- ZrAl2PbO6 [#38]: HSE06 hybrid DFT threshold energy for strong absorption (10 per micrometer) 5.478 eV, spectral reflectance at 589 nm 11.96 %, refractive index at 589 nm 2.057, extinction coefficient at 589 nm 0.000, refractive index at 193 nm 2.510, extinction coefficient at 193 nm 0.715
- Ti2Br5Cl [#38]: PBEsol+SOC (remark: doubtful: the gap is so narrow that the bands may be crossed or inverted) computed E_g 0.08 eV
- BiInNa [#1]: optB88-vdW N(E) within ~0.2 eV of E_F 0.114 states/eV per atom
- Mo5Ru4Nb [#123]: HSE06 hybrid DFT N(E) within ~0.2 eV of E_F 0.630 states/eV per atom
- W2Ir3Co3 [Pm]: PET-OMat-S (machine-learned potential) incompressibility 296 GPa
- Co4Ag [#87], +3% isotropic strain within the (001) plane: PBEsol+DMFT maximum dynamically screened moment of a d shell in the paramagnetic state 1.049 Bohr magnetons, maximum equal-time d-shell moment 1.685 Bohr magnetons, quasiparticle mass renormalisation 2.937
- Ba2Sc2O5 [P4/mmm], at 20 GPa: SCAN cell volume per atom 13.7 Å³/atom
- SrAg2SnS4 [I222], -2.4% uniaxial strain along [010], other dimensions held: r2SCAN meta-GGA strain energy 2.460 meV/atom, longitudinal stress in uniaxial tension (+) or compression (−) -1.322 GPa
- FeY2C [#71], ferromagnetic configuration: DFT (PBEsol) a-axis length 3.497 Å, lattice parameter b 3.647 Å, lattice constant c 12.60 Å, ρ 5.076 g/cm^3, mean distance to the closest neighbouring atom 2.113 Å
- FeRbO6I [#149]: MACE-MPA-0 (machine-learned potential) C44 7.72 GPa, Poisson's ratio ν_H in the Hill approximation 0.308, aggregate compressional wave velocity V_P 3.963 km/s, aggregate shear-wave velocity V_S 2.090 km/s, Θ_D (elastic) 265.3 K
- InCu2AgCo2 [#187]: PBEsol+SOC N(E) within ~0.2 eV of E_F 1.195 states/eV per atom, maximum atom-resolved spin moment 1.438 Bohr magnetons, magnitude of the largest atomic orbital magnetic moment 0.170 Bohr magnetons
- C12H16CdN2O8 [C2/m]: r²SCAN0 computed minimum direct energy gap 5.898 eV
- Ru2CaBaO6 [#156]: DFT (PBEsol) enthalpy of formation -1.85 eV per atom
- GaZn2Ge [#51]: DFT (PBEsol) cell volume per atom 16.3 Å³/atom
- CrSeS [#156]: SCAN+rVV10 net spin moment 0.74 Bohr magnetons per atom
- Mo3P2 [#127]: r2SCAN meta-GGA ρ 8.256 g/cm^3, mean distance to the closest neighbouring atom 2.483 Å, a-axis length 6.657 Å, lattice constant c 3.175 Å, ⟨d⟩ from the P site to its 9 NNs 2.563 Å